Calculated properties

When an As_O center in t-hafnium oxide is calculated with G0W0@r2SCAN + r2SCAN relaxation energies (remark: the host's gap may be too narrow; not converged with the cell's size; not checked against measurements), the (5+/1+) charge transition level above the VBM is 3.55 eV and the (1+/1-) charge transition level above the VBM is 3.81 eV.
We ran DD-RSH-CAM on a Rh_Ge center in zincblende Ge0.5Si0.5 (F-43m, No. 216) (remark: less sure for a partly filled d or f shell; not converged with the cell's size) and found that its (1+/0) charge transition level above the VBM is 0.31 eV, its (1+/0) charge transition level below the CBM is 0.70 eV, its (0/1-) charge transition level above the VBM is 0.67 eV and its (0/1-) charge transition level below the CBM is 0.34 eV.